1. Co2 Cu1 Hf1 In1 Sn2 Ta2 (space group No. 44), (010) surface plane, without spin polarization: r2SCAN (remark: may be polar) surface energy 2.14 J/m2
2. S1 Se2 Si12 Ti9 (space group No. 119): r2SCAN volume 15.0 Å³/atom
3. C1 Sn2 Ta2 (space group No. 164): r2SCAN calculated band gap 0.00 eV
4. AgTaO₃ (silver tantalate) (space group No. 148): HSE06 calculated least direct gap 3.95 eV, density 8.09 g/cm³; vs expt.: AgTaO3 (perovskite type): density 9.244 g/cm³ (X-ray cell volume)